First-principles data

- tetragonal CaGeN2 [P4_12_12, No. 92], (100) surface plane: r2SCAN meta-GGA ionization potential 3.95 eV
- hexagonal LuGaO3 [P6_3cm, No. 185], temperature: 300: Boltzmann equation in r2SCAN average lattice thermal conductivity at 300 K from the Boltzmann transport equation with r2SCAN 15.23 W/mK, minimum over directions of the r2SCAN lattice thermal conductivity (LTC) at 300 K 14.2 W/mK, κL anisotropy (max/min) at 300 K from the r²SCAN phonon BTE 1.21, ⟨Γ/ω⟩ (phonon BTE, r2SCAN, 300 K) 1.86 %, ratio of coherence conductivity κc to total lattice thermal conductivity κL at 300 K (BTE with the r2SCAN functional) 4.08 %
- monoclinic Sr7LaPt2 [C2/m, No. 12], (11-1) surface plane: r2SCAN meta-GGA E_surf 0.37 J/m^2
- tetragonal CdIn2Sn [P4/mmm, No. 123], (101) surface plane: r2SCAN meta-GGA E_surf 0.30 J/m^2
- tetragonal CaRh2Si2 [I4/mmm, No. 139]: DFT (PBEsol) bulk elastic modulus 135 GPa
- tetragonal Cu2WO4 [I4_1/amd, No. 141]: Meep, on r2SCAN+U with the gap of HSE06 extinction ratio of the wire grid at 193 nm 21.8 dB, wire-grid transmission for the passed polarisation at 193 nm 35 %
- Bi2SiO5 [Cmc21], (010) surface: r2SCAN meta-GGA E_surf 0.69 J/m^2
- orthorhombic Zn3AlPS3 [Amm2, No. 38], (100) surface plane: r2SCAN meta-GGA E_surf 0.79 J/m^2
- tetragonal TlCuO [I4_1/acd, No. 142]: r2SCAN+U shear modulus of elasticity 7 GPa, Young's modulus E 20 GPa
- TaNb2N4 [I4/mmm]: DFT (PBEsol) shear modulus of elasticity 188 GPa, Young's modulus E 468 GPa
- orthorhombic SrRu2H6 [Pnma, No. 62], temperature: 300: Boltzmann equation in r2SCAN average lattice thermal conductivity at 300 K from the Boltzmann transport equation with r2SCAN 4.35 W/mK, lattice thermal conductivity along the least conductive direction at 300 K (BTE, r2SCAN) 4.13 W/mK, κL anisotropy (max/min) at 300 K from the r²SCAN phonon BTE 1.11, ⟨Γ/ω⟩ (phonon BTE, r2SCAN, 300 K) 7.50 %, ratio of coherence conductivity κc to total lattice thermal conductivity κL at 300 K (BTE with the r2SCAN functional) 7.00 %
- rhombohedral InF3 [R-3c, No. 167]: r2SCAN+rVV10 calculated density 5.11 g cm⁻³, cohesive energy Ec 4.13 eV per atom; vs measured: density 4.39 g/cm³ (hexagonal, 298 K), cohesive energy 4.31 eV per atom (heats of formation)